Within B2GP-PLYP-D3(BJ)//ωB97X-D3(BJ), gaseous P(NH2) (name: amidophosphorus) (remark: the singlet is spin-contaminated, so the true gap may differ much; a ground state's spin is unsure) is found to have a ΔE_elec(singlet − triplet) of 0.03 eV.
A Si interstitial in β-N4Si3 (charge +2, atom: Si with 4 N at 2.06 to 2.52 Å and 1 Si at 2.62 Å, part of the defect) was studied in HSE06 ΔSCF on r2SCAN geometries (remark: such values missed their lab check; the frozen core may make Si's shifts 10 to 20% too large), where its Si 2p binding energy shift with respect to the pristine bulk equals 1.70 eV.
A Ga atom (neighbours O at 1.79, 1.79 and 1.83 Å; nearest metal Ga at 2.73 Å; 1.98 Å from the defect) at an O vacancy holding one H (charge 0; as H on metal; the missing O was bonded to 2 Ga and 1 Zn; nearest metals Ga at 1.8 Å, Ga at 2.0 Å, Zn at 2.4 Å, Ga at 3.1 Å and Ga at 3.1 Å) in a-GaZnO (Ga:Zn = 5:1) was studied in HSE06 on r2SCAN geometries (remark: a learned potential made the glass; this form is never the stable one in HSE06), where its s-projected atomic spin population (PAW sphere) equals 0.030 electrons, its atomic p spin population (PAW sphere) equals 0.081 electrons and its net spin of d character in the atom's projector augmented-wave sphere equals 0.021 electrons.
the gas-phase conversion of the N,N'-dimethylacetamidinate complex Rh(Me-amd)(CO)2 to RhH(Me-amd)Cl(CO)2 by oxidative addition of HCl (Me-amd: N,N'-dimethylacetamidinate) was studied in transition-state theory with Eckart tunneling on ωB97M-V//ωB97X-D3(BJ) (remark: this method missed its lab check on rates; may be far slower at low pressure), where its log₁₀ of the rate coefficient in cm³ molecule⁻¹ s⁻¹ at 100 °C in the high-pressure limit equals -23.7, its log₁₀ of the rate coefficient in cm³ molecule⁻¹ s⁻¹ at 200 °C in the high-pressure limit equals -21.6, its log₁₀ of the rate coefficient in cm³ molecule⁻¹ s⁻¹ at 300 °C in the high-pressure limit equals -20.2 and its log₁₀ of the rate coefficient in cm³ molecule⁻¹ s⁻¹ at 400 °C in the high-pressure limit equals -19.2.
Within HSE06 (relaxed in HSE06), H at an interstitial site in amorphous In-Zn oxide (In:Zn = 1:3 at. ratio) (remark: a learned potential made the glass; not checked against measurements; the RPA puts such levels lower in energy) is found to have a standard deviation across samples of the (+1/-1) charge transition level, using the most stable site for each charge state (hydride only for charge -1) of 0.10 eV.
monoclinic (P21/c) ZrO2 with Cr on 18.8% of the cation sites and compensating vacancies on 4.69% of the O sites (stress-free, one quasi-random Zr26Cr6O61 cell) was studied in r²SCAN (remark: not checked against measurements), where its mean optical dielectric constant equals 4.97.
The reaction SiH2Cl2(g) → SiH2Cl* + Cl* (dissociative adsorption) at the two atoms of one dimer (bare Si and bare Si) on otherwise chlorine-covered silicon (001)-(2×1) surface (2.36 nm² supercell) was studied in r2SCAN+rVV10, where its zero-point vibrational energy (ZPVE) correction to the barrier height, measured from the adsorbed state equals -0.02 eV, its zero-point vibrational contribution to the energy of the activated complex, relative to the separated reactants equals 0.00 eV, its zero-point energy correction to the adsorption energy before reaction equals 0.02 eV and its ZPE(product) − ZPE(separated reactants) equals 0.04 eV.
Within PBEsol ΔSCF on r2SCAN geometries, a Si atom (bonded to 3 O at 1.63 to 1.67 Å and 1 Si at 2.49 Å; 1.3 Å from the defect's centre; 4.4 Å into the amorphous SiO2 from the electrode's outer plane) at an O vacancy (3.8 Å into the amorphous SiO2 from the electrode's outer plane) in a stack of amorphous SiO2 between Ru(0001) electrodes with 1.1 more O per nm² (remark: atoms' shifts narrowly missed their lab check; one small model of the interface; the shift's zero is unsure by a few tenths of an eV; the frozen core made Si's shifts 12% too large in test molecules) is found to have a Si 2p core-level shift relative to the mean binding energy 3 to 5.5 Å from the metal in defect-free amorphous SiO2 of -0.92 eV, a Si 2p initial-state BE shift relative to the average for atoms between 3 and 5.5 Å from the metal in pristine amorphous SiO2 of -0.12 eV and a final-state contribution to the Si 2p core-level shift relative to the average line 3 to 5.5 Å from the metal in defect-free amorphous SiO2 of -0.80 eV.